Calculated properties

Crystal & Symmetry & System & Theory & Remark & Result \\
\hline
tetragonal (P42/nmc) Hf$_{0.5}$Zr$_{0.5}$O$_{2}$ co-doped with Y on 12.5% and Ti on 6.25% of the cation sites, with compensating vacancies on 3.12% of the O sites & - & fully relaxed Hf$_{13}$Zr$_{13}$Y$_{4}$Ti$_{2}$O$_{62}$ supercell, one special quasi-random structure & DFT (r2SCAN) & the same calculation in r2SCAN+rVV10 missed its lab check; the tetragonal cell is distorted, and is tetragonal only on average & energy difference from the polar Pca2_1 phase, E − E(Pca2_1) -20.0 meV per formula unit \\
clean C54-TiSi$_{2}$(001) slab & - & surface Si atom (bonded to 2 Si and 2 Ti, and to N of the adsorbate; 1.1 Å above the adsorbate-free surface's top heavy atom) beside reacted Sn(NMe2)4 (split into C2H6NSn (on Si and Ti), 2 × C2H6N (on Ti) and C2H6N (on Si)), areal coverage of 0.64 per square nanometer & r2SCAN+rVV10 & the thin slab distorts; the surface is metastable, as it has a lower form; other products may be lower & smallest bonded Si–Si distance 2.36 Å; d$_{max}$(Si–Si) 2.45 Å; smallest bonded Si–Ti distance 2.63 Å; distance from Si to its farthest bonded Ti neighbor 2.80 Å; substrate–adsorbate bond distance d(Si–N) 1.74 Å \\
near-interface W_Ga with added H in a-SiO$_{2}$/a-InGaZnO$_{4}$ (model 2) & - & in the amorphous InGaZnO$_{4}$, 2.5 Å away from interface 1 & hybrid DFT (HSE06) & one site in one model; includes a wider rearrangement of the stack; the passivant doesn't stay bonded at the defect; an unsure charge correction; its depth differs with its charge; not checked against measurements & E$_{reaction}$ (passivation, H$_{2}$ reservoir) at E$_{F}$ = E$_{midgap}$ of amorphous InGaZnO$_{4}$, negative for exothermic -2.33 eV \\
a-InGaZnO$_{4}$ (cooling rate 270 K/ps) & - & O atom (bonded to 2 Ga and 2 Zn; 3.56 Å from the defect) at interstitial H (charge +1; as a hydroxyl; nearest metals Ga at 2.4 Å, Zn at 2.5 Å, Zn at 2.6 Å, In at 2.9 Å and Zn at 2.9 Å) & DFT (r2SCAN) & such values missed their lab check; a learned potential made the glass; includes a lasting rearrangement of the glass & ¹⁷O C_Q -4.31 MHz; quadrupolar asymmetry parameter η$_{Q}$ 0.72 \\
TiN & No. 225 & randomly distributed O_N substitutional defects, 12.0 defects per 100 lattice sites, i.e. 24% of the N sublattice, static lattice, directionally averaged & PBEsol + Kubo-Greenwood & not checked against measurements & electrical resistivity in the T → 0 limit 35.0 micro-ohm cm; residual electrical resistivity normalized by defect concentration 2.9 μΩ cm per % of sites \\
MnP-type NiSi(010) with random on-lattice roughness from 0.25 ML of self-adatoms & - & arithmetic mean, n = 2 samples, simulation cell 114 Å² in area & PBEsol + Boltzmann transport & the same calculation in r2SCAN missed its lab check on pure metals & diffusivity of surface scattering, 1 - p (0 if perfectly specular) 0.889; one surface's contribution to (ρ − ρ$_{0}$)d in a thick film, averaged over all current directions 19.33 μΩ cm nm; thickness-normalized surface resistivity contribution, Δρ·t per surface, thick film, [100] current direction 14.48 μΩ cm nm; thickness-normalized surface resistivity contribution, Δρ·t per surface, thick film, [001] current direction 24.18 μΩ cm nm \\
Cu$_{4}$Al & No. 198 & - & optB88-vdW//rev-vdW-DF2 & not checked against measurements & Δ$_{f}$G at T = 200 °C within the harmonic approximation -0.121 eV atom⁻¹; Δ$_{f}$G at T = 300 °C within the harmonic approximation -0.122 eV atom⁻¹; Δ$_{f}$G at T = 400 °C within the harmonic approximation -0.123 eV atom⁻¹ \\
gas-phase reaction ZnMe(NHiPr) → ZnMe(NH2) + propene & - & - & r2SCAN-D4//PBE0-D3(BJ) & not checked against measurements & ΔH‡ (298 K), one step 249.8 kJ/mol \\
Ru(CH₃CH(CH₂)CH₃)F₄* → RuF₄* + CH₃CH(CH₂)CH₃* on the Al-terminated RuAl(100) surface & - & - & rev-vdW-DF2 & this method missed its lab check; only an estimate, as no saddle converged & activation barrier relative to the adsorbed reactant 1.82 eV \\
diamond cubic Si & Fd-3m & Be on Si's site, charge -1, spin 1/2, about C3v symmetry, nucleus: Si with 4 Si at 2.36 to 2.37 Å, 3.93 Å from the atom with the most spin, mean of 3 alike & hybrid DFT (HSE06) & probably depends on the cell's size; the isotropic part lacks core polarization & Fermi-contact hyperfine coupling a for silicon-29 -7.92 MHz; anisotropic ²⁹Si hyperfine constant b (A∥ = a + 2b) -4.32 MHz \\
Cu adatom at a close-packed Rh(100) step & - & - & r2SCAN+rVV10 & this method missed its lab check on barriers; the program warned about an electronic state; the slab's magnetism may be an artefact & hop barrier on the terrace at the top of the step 0.675 eV; E$_{a}$ for hopping along the step foot 0.527 eV; barrier for adatom descent by rolling over the step edge, from the upper-edge site 0.967 eV; excess energy of the hop-down transition state over the terrace-hop transition state 0.349 eV; exchange barrier for interlayer transport down the step, measured from the upper-edge site 1.325 eV; ΔE$_{ES}$ for the exchange mechanism, E$_{TS}$(descent) − E$_{TS}$(terrace) 0.707 eV \\
aqueous conversion of [Ta(O2)2(OH)2(H2O)]⁻ (distorted pentagonal bipyramidal, singlet, ligand bound by 4 O) to [Ta(O2)2(OH)2(H2O)2]⁻ (dodecahedral, singlet, ligand bound by 4 O) & - & balanced by liquid water; ligand, in any protonation state: peroxide & PBE0-D3(BJ)/SMD//B3LYP-D4 with no outer waters & not checked against measurements & standard-state Gibbs free energy change (25 °C) 28.6 kJ/mol \\
methylated amorphous SiO2 (a model of SiOCH), with 2.8 Si-CH3 and 1.4 OH per nm² & - & MoO2Cl2 adsorbed on a full inhibitor layer of acetic acid (bound by AcOH + OH* → C2H3O2* + H2O; 0.7 per nm²), 1.45 nm² cell, gas at 10 Pa & transition-state theory on HSE06-D3(BJ)//r2SCAN+rVV10 & not checked against measurements; one patch of a glass that a learned potential made; the slab may have a lower form; with estimated vibrations & base-10 logarithm of the equilibrium fractional coverage of the intact adsorbate at 400 °C, without reactions -8.5 \\
Cu & - & interstitial hydrogen diffusion, path: the lowest for long-range travel & DFT (r2SCAN) & the same calculation in PBEsol missed its lab check & lowest eigenvalue of the saddle-point elastic dipole tensor relative to the orientation-averaged ground state (positive for lattice expansion) -0.2 eV; intermediate principal value of the saddle-point elastic dipole tensor relative to the orientation-averaged ground state (positive = expansive) 2.2 eV; largest eigenvalue of ΔP$_{ij}$ = P$_{ij}$(saddle) − ⟨P$_{ij}$(ground state)⟩ averaged over orientations (positive for lattice expansion) 2.2 eV \\
the aqueous conversion of [Cu(C10H12N2O8)]²⁻ (distorted octahedral, doublet, ligand bound by 2 amine N and 4 carboxyl O) to [Cu(C10H12N2O8)(H2O)]²⁻ (octahedral, doublet, ligand bound by 2 amine N and 3 carboxyl O) & - & balanced by liquid water; ligand, in any protonation state: ethylenediaminetetraacetate & ωB97M-V/SMD//B3LYP-D4 with no outer waters & not checked against measurements & standard-state Gibbs free energy change (25 °C) 14.4 kJ/mol \\
reaction WCl$_{5}$(OH$_{2}$)(g) → WCl$_{5}$(g) + H$_{2}$O(g) & - & - & ωB97M-V//ωB97X-D3(BJ) & not checked against measurements & BDE at 0 K 0.64 eV \\
cubic BAs & - & nickel substituting for boron, q = -1, 2S = 2, no scattering by free electrons or holes & PBEsol (partly with r2SCAN force constants) + T-matrix and Boltzmann transport & the same calculation in r2SCAN missed its lab check on dopants that give free carriers; leaves out scattering by the defect's spin or reorientation; from a small supercell, whose images affect the defect strongly; sensitive to a small gap between the defect's levels & lattice thermal conductivity at room temperature for a defect concentration of 1 × 10¹⁷ cm⁻³ 1220 W/mK; lattice thermal conductivity κ$_{L}$ (300 K, 1e18 defects/cm³) 1010 W/mK; lattice thermal conductivity at room temperature for a defect concentration of 1 × 10¹⁹ cm⁻³ 429 W/mK; lattice thermal conductivity (LTC) with 1 × 10^20 defects/cm^3 at room temperature 89.3 W/mK \\
bare W(110) & - & reaction [C4H10O3P]H* + Hf(MeCp)2Me(OMe) → [C4H10O3P]Hf(MeCp)2(OMe)* + CH4 (Hf(MeCp)2Me(OMe) = methoxo(methyl)bis(methylcyclopentadienyl)hafnium) at a full inhibitor layer of butylphosphonic acid (bound by BuPO3H2 → PC4H10O3* + ½ H2; 5.4 per nm²), less one molecule per cell,, 1.48 nm² cell & r2SCAN+rVV10 & the reference layer relaxed to a lower form & q$_{B}$(reacting O, TS) from Bader charge analysis -1.48 e; q$_{B}$(reacting H, TS) from Bader charge analysis 0.48 e; q$_{B}$(reacting Hf, TS) from Bader charge analysis 2.20 e; q$_{B}$(reacting C, TS) from Bader charge analysis -0.52 e \\
gas-phase reaction CuO → Cu + O & - & - & optB88-vdW//PBE0-D3(BJ) & not checked against measurements & ΔH_298K of reaction 330.2 kJ/mol \\
amorphous In-Ga-Zn oxide (In:Ga:Zn = 10:1:1) & - & O atom (neighbours Zn at 1.99 Å (which has 5 O), In at 2.00 Å (5 O), In at 2.05 Å (5 O)), defect-free, quenched sample 2, 1 eV broadening, energy scale calibrated to ZnO's measured peak & r2SCAN with half a core hole & such values missed their lab check; a learned potential made the glass & O K-edge XANES onset energy at σ = 0.25 Mb 530.94 eV; center of mass of the O K-edge XAS spectrum between 528 and 548 eV 538.82 eV; photon energy of the 1st of 4 absorption maxima at the oxygen K edge 532.8 eV; energy position of oxygen K-edge XANES peak 2 of 4 534.5 eV; energy of the 3rd of 4 peaks in the O K-edge XAS spectrum 538.4 eV; energy of the 4th of 4 peaks in the oxygen K-edge X-ray absorption spectrum 545.2 eV \\
bare Mo(110) & - & ordered monolayer of the phosphonic acid C12H11O3P (R-PO(OH)2 → RPO3H* + ½ H2, R = biphenyl-4-yl) & rev-vdW-DF2 & not checked against measurements; a small difference, which magnifies errors & reaction energy per additional molecule as coverage goes from 3.58 to 4.09 nm⁻² (negative if favourable) -3.5 eV; reaction energy per additional molecule as coverage goes from 4.09 to 4.77 nm⁻² (negative if favourable) -5.1 eV \\
HfN & No. 225 & gold diffusion by exchange with a vacancy, substitutional on the N site, paired with V_N & RPBE on r2SCAN geometries & the same calculation in r2SCAN missed its lab check & extrinsic diffusion activation energy (fixed vacancy concentration) 3.09 eV \\
an isolated pair of neutral Se and Pd atoms & - & lowest electronic state found, relative to the separate atoms & scalar-relativistic Hartree-Fock & not checked against measurements & two-body interaction energy at 1.4 Å separation 26.50 eV; two-body interaction energy at 1.5 Å separation 16.29 eV; two-body interaction energy at 1.6 Å separation 9.747 eV; two-body interaction energy at 1.8 Å separation 2.914 eV; two-body interaction energy at 2 Å separation 0.325 eV \\
free-standing ZrO$_{2}$ slab (parent phase: antipolar orthorhombic Pbca, orientation: (100), cation layers: 6) & - & indexing cell: 10.1 × 5.3 × 5.1 Å, surface substitution: O → 2 F, count on each face: 1 per 27 Å² cell & r2SCAN+rVV10 & not checked against measurements & effective coordination number (ECoN) of cation layer 1, counted from the surface (average of the two surfaces) 5.8; effective coordination number (ECoN) of cation layer 2, counted from the surface (average of the two surfaces) 6.8; effective coordination number (ECoN) of cation layer 3, counted from the surface (average of the two surfaces) 6.9 \\